Computed values

When Al in Ta at 800 K is calculated with r2SCAN, the segregation free energy at grain boundaries (ΔF$_{seg}$) is -0.696 eV, the segregation energy at the most favorable site is -0.896 eV and the volume misfit of the solute atom is -2.120 Å^3.
When Co in Ni at 400 K is calculated with r2SCAN, the segregation free energy at grain boundaries (ΔF$_{seg}$) is -0.057 eV, the segregation energy at the most favorable site is -0.047 eV and the volume misfit of the solute atom is 0.171 Å^3.
We ran r2SCAN on Ta in the Ir matrix (T = 650 K) and found that its segregation free energy at grain boundaries (ΔF$_{seg}$) is -0.248 eV, its segregation energy at the most favorable site is -0.356 eV and its volume misfit of the solute atom is 2.865 Å^3.